Simulation summary

According to r²SCAN, AgInS6Sn2 (C2/m) (element: Sn) has a ¹¹⁹Sn ΔδIS (max − min over sites) of 0.00 mm/s and a quadrupolar splitting (QS) of tin-119 of 0.18 mm/s.